Calculated properties

HSE06 on r2SCAN+rVV10 geometries gives polar orthorhombic (Pca21) Hf0.5Zr0.5O2 with Zn on 3.12% of the cation sites and compensating vacancies on 1.56% of the O sites (0% biaxial strain relative to the polar phase's (111) plane, lowest-energy orientation for this phase, one Zr16Hf15ZnO63 SQS cell) (remark: not checked against measurements) a relative energy with respect to the ferroelectric Pca2_1 film of 0.0 meV per formula unit.